crystal	space group	system	method	remark	result	experiment
ordered HfSe₀.₇₅S₁.₂₅	#8	two-dimensional crystal, 1 layer	DFT-LDA	-	ionization potential 6.06 eV	-
Sc₂GeSiO₇	#8	N incorporated on the O sublattice (N_O) (site 3 of 5), 14.3% N	r²SCAN	doubtful	largest spin moment on one atom 0.581 μB	-
HgTe (mercury telluride)	#216	(110) surface plane, 11.8 Å film	optB88-vdW	-	ionization potential 5.10 eV	HgTe (F-43m): ionisation energy = 5.5 eV (photoelectric threshold)
ZrN (zirconium nitride)	#194	(101̄0) surface plane, 10.9 Å film	GGA-PBE	-	surface energy 2.09 J/m²	-